Compound & Symmetry & Case & Method & Theoretical bandgap energy [eV] \\
\hline
S1 Te1 W1 & R3m, No. 160 & -1.5% biaxial strain in the (0001) plane & DD-RSH-CAM & 1.09 \\
gallium monobromide (GaBr) & C2/m, No. 12 & on the lattice of GaCl & HSE06+D3(BJ) & 0.96 \\